According to DFT-r2SCAN, RbScCr2O8 (P-3m1) has a Sc NQCC (absolute value) of 5.81 MHz, a Sc NQR frequency ν_NQR (highest line) of 1.25 MHz, an electric field gradient V_zz at Cr of -0.27 ×10²¹ V/m², an electric field gradient asymmetry η at the chromium nucleus of 0.00, a Cr NQCC (absolute value) of 0.996 MHz and a Cr NQR frequency ν_NQR (highest line) of 0.498 MHz.